1. Ba1 F4 O2 Te1 (Cm, No. 8): r²SCAN energy of formation -2.49 eV per atom
2. La3BN (Cmcm): GGA-PBEsol net moment 0.00 μB per atom
3. cubic double perovskite Sr2CdWO6: an optimally tuned hybrid (PBE-based, with a spin-orbit correction) theoretical excess of the least direct gap over the band gap, by the optimally tuned hybrid 0.08 eV
4. As2 I8 Nb5 (C2/m, No. 12): a learned potential, which relaxed it where DFT didn't volume, as a learned potential alone relaxes it 30.70 Å³ per atom, formation energy, as a learned potential alone relaxes it -0.579 eV per atom, energy above rivals, as a learned potential alone relaxes it 119 meV per atom
5. MoTeSe (Pnnm): HSE06+D3 theoretical least direct gap 1.16 eV, density 8.01 g/cm³, energy above competing phases 11 meV/atom
6. F11 Sm1 Zr2 (Ibam, No. 72): r²SCAN (remark: 4f levels left out) theoretical least direct gap 6.73 eV
7. Cu2 Li3 N3 Sr2 (Cmmm, No. 65), temperature: 300, mass of: Cu, mass: 6.9: Boltzmann equation in PET-MAD, on a structure that the potential relaxed and DFT didn't, with Cu's mass set to 6.9 share of the lattice thermal conductivity that is tunnelling between modes at 300 K by the Boltzmann equation in a learned potential, with one element's mass changed 3 %, share of the heat-carrying phonons' scattering that is by four-phonon collisions at 300 K by the Boltzmann equation in a learned potential, with one element's mass changed 8 %, free path beyond which half of the heat is carried at 300 K by the Boltzmann equation in a learned potential, with one element's mass changed 17.2 nm
8. H2 O4 P1 Tl1 (Pca2_1, No. 29): r²SCAN+rVV10 energy of formation -1.69 eV per atom
9. B2 Ba1 C5 (C2, No. 5): PBEsol, Reuss's bound at 300 K Reuss bulk modulus at 300 K by PBEsol 97.6 GPa
10. Ca3 Ir2 Pt1 Sn3 (P-62m, No. 189): r²SCAN density 9.01 g/cm³, energy above competing phases 74 meV/atom, cohesive energy 4.66 eV/atom, states at Fermi level 0.56 per eV per atom
11. Ca1 Ge2 Ir1 (Immm, No. 71): r²SCAN spin polarisation of the current, negative for the minority spin 0.0 %, lowest plasma frequency of any direction 1.67 eV, highest plasma frequency of any direction 4.50 eV, resistivity times mean free path 19.9 10⁻¹⁶ Ω m², resistivity times mean free path, along the best axis 12.2 10⁻¹⁶ Ω m², resistivity times mean free path, along the worst axis 52.5 10⁻¹⁶ Ω m²
12. MnP-type RhAs: r²SCAN width of the hyperbolic range of photon energy 0.00 eV, chroma C* 3, lightness L* 77, redness a* 0.00, yellowness b* 3, least plasma energy over polarisations 2.52 eV
13. B1 Na1 O2 (P2_1/c, No. 14): r²SCAN highest vibration at Γ, without the longitudinal shift 1519 cm⁻¹, frequency of the strongest Raman line above 50 cm⁻¹ 1519 cm⁻¹, scattering efficiency of the strongest Raman line above 50 cm⁻¹ 21.4 10⁻⁹ per cm and steradian, scattering efficiency of all the Raman lines above 50 cm⁻¹, longitudinal ones aside 70.6 10⁻⁹ per cm and steradian, share of the strongest Raman line in the area of all above 50 cm⁻¹, longitudinal ones aside 30 %
14. C15 LaNi2 (Fd-3m), element: Ni: r²SCAN, with a core hole mean Ni 2p3/2 binding energy with a core hole 852.40 eV, range of the Ni 2p3/2 binding energies over the sites 0.00 eV
15. Br1 I1 Pb1 (P2_1/m, No. 11): rev-vdW-DF2 density 5.88 g/cm³, energy above competing phases 17 meV/atom
16. H4 Lu1 Rh3 (Pm-3m, No. 221): r²SCAN density 11.40 g/cm³, cohesive energy 4.09 eV/atom, states at Fermi level 0.34 per eV per atom